r2SCAN gives BaLaO2 in I41/amd a width of the transparency window above the lowest plasmon of 0.00 eV, a hyperbolic bandwidth of 0.00 eV, a CIELAB chroma C*ab of 38, a lightness index L* of 51, a color coordinate a* of 31 and a b* of 22.